Calculated properties

orthorhombic (Pca2_1) HfO2(001) ferroelectric capacitor with Nb(110) electrodes at zero bias, 8 cation planes thick, bcc Nb strained to fit the film, abrupt single-domain model, polarization counted from cubic fluorite, at the interface that the polarization points away from
functional: r²SCAN+rVV10
remark: not checked against measurements
areal number density of film O to electrode Nb contacts: 22.9 per nm²
minimum distance between O in the film and Nb in the electrode: 2.12 Å
mean interfacial bond length between film O and electrode Nb: 2.22 Å
areal number density of film Hf to electrode Nb contacts: 28.0 per nm²
minimum distance between Hf in the film and Nb in the electrode: 2.95 Å
mean interfacial bond length between film Hf and electrode Nb: 3.53 Å